Computed values

Compound & Symmetry & System & Method & Result \\
\hline
Hf2 N4 Ru1 Zr1 & #47 & under biaxial strain of -0.8% in the (001) plane & DFT-PBE & mean density of states in a window of roughly ±0.2 eV centred on E$_{F}$ 0.350 states/eV per atom; strain energy 2.342 meV per atom; average in-plane stress (tensile positive) -4.008 GPa \\
Al1 As1 & #166 & lattice fixed to that of AlSb & revTPSS & mean density of states in a window of roughly ±0.2 eV centred on E$_{F}$ 0.537 states/eV per atom; average electron speed at the Fermi level 11.05 10⁵ m/s \\
Ni1 Pd2 Ru1 Si4 & #6 & - & DFT-r2SCAN & mean density of states in a window of roughly ±0.2 eV centred on E$_{F}$ 0.238 states/eV per atom \\
CoNiCuAl3 & P3m1 & - & AM05 & mean density of states in a window of roughly ±0.2 eV centred on E$_{F}$ 0.406 states/eV per atom \\